{"compound": "MnTaVGe", "space_group": "F4̄3m", "method": "DFT-r2SCAN", "remark": "doubtful: a missing or small moment may come from starting with too little spin, or none", "formation energy from the elements [eV atom⁻¹]": 0.18}